First-principles data

At the rev-vdW-DF2 level, Al(dmap)(CH3)2 adsorbed on Al/Ni-terminated NiAl(110) (dmap: 1-dimethylamino-2-propoxide) shows a shortest bond from adsorbate Al to surface Ni of 2.58 Å, a shortest bond from adsorbate Al to surface Al of 2.92 Å, a shortest bond from adsorbate O to surface Al of 1.87 Å, a shortest bond from adsorbate N to surface Al of 2.26 Å, a longest Al-C bond length within the adsorbate of 1.99 Å and a longest C-C bond length within the adsorbate of 1.54 Å.
At the rev-vdW-DF2 level, AlH3(NMe3) adsorbed on bare NiSi(010), in the setting Pnma, whose b is the shortest axis (coverage 0.89 per nm², intact) (remark: may include a relaxation of the slab itself; the thin slab distorts; the surface is metastable, as it has a lower form; at best metastable, as a reacted form is lower in r2SCAN+rVV10) shows a shortest bond from adsorbate Al to surface Ni of 2.33 Å.
According to rev-vdW-DF2, Al adatom on Ni(111) has a shortest bond from adsorbate Al to surface Ni of 2.34 Å.